HSE06 run on alpha-quartz silica, arsenic–carbon defect pair (As_Si–C_O), lowest-energy structure taken separately for each charge (remark: not checked against measurements) finished: lowest principal value of the elastic dipole (positive if it expands the crystal) (charge -1, Fermi level at the valence band top) = -4.0 eV, middle principal value of the elastic dipole (positive if it expands the crystal) (charge -1, Fermi level at the valence band top) = 4.9 eV, highest principal value of the elastic dipole (positive if it expands the crystal) (charge -1, Fermi level at the valence band top) = 16.9 eV
HSE06 run on O_i point defect near the interface of a-HfO2 on a-InGaZnO4, 1.1 Å into the amorphous HfO2 from interface 2, bonded to 1 Hf + 1 O + 1 Zn at charge +2, bonded to 3 Hf at charge -2 (remark: one site in one model; a metastable level; its depth differs with its charge; this method missed its lab check) finished: transition level above valence band of amorphous InGaZnO4 (+2/+1) = 1.59 eV, transition level below conduction band of amorphous InGaZnO4 (+2/+1) = 1.03 eV, transition level above valence band of amorphous HfO2 (+2/+1) = 1.09 eV, transition level below conduction band of amorphous HfO2 (+2/+1) = 4.46 eV